{"formula": "MgRuCoGe", "sg": "F-43m", "xc": "PBEsol", "K_0 [GPa]": 182}
{"formula": "Al5 Cr3 V1", "sg": "Imm2, #44", "xc": "PBEsol", "remark": "doubtful: the cells may differ in a second way, such as a distortion that only some of them made, so their differences needn't come from the stated change", "K_0 [GPa]": 132}